First-principles data

InGaZnO4 (amorphous, low density, 4.75 g/cm³), Zn atom (neighbours O at 1.91, 1.94 and 2.21 Å; H at 1.55 Å; nearest metal Zn at 2.77 Å; 1.55 Å from the defect) at an O vacancy holding one H (charge -1; as H on metal; the missing O was bonded to 2 In and 1 Zn; nearest metals In at 2.1 Å, In at 2.1 Å, Zn at 2.2 Å, Zn at 2.7 Å and Zn at 3.6 Å); r2SCAN (remark: not checked against measurements; a learned potential made the glass; metals trap two of the electrons, and in HSE06 such forms are almost never as stable as charge +1; without the cell's charged background, about 0.2 eV higher per unit of positive charge; with the core hole its sign may differ); ΔEB(Zn 1s, initial state) with respect to the pristine-film Zn average: 0.07 eV; initial-state contribution to the Zn 1s binding energy shift, referenced to the same atom with no defect present: -0.04 eV